When VPt2Ga (Fm-3m) is calculated with DFT-PBEsol, the magnetic moment is 0.4 μB/atom.
We ran DFT-r2SCAN on Pb2Fe2OS2F2 (I4/mmm) (on the lattice of Ba2Fe2OS2F2) and found that its magnetic moment is 0.9 μB/atom.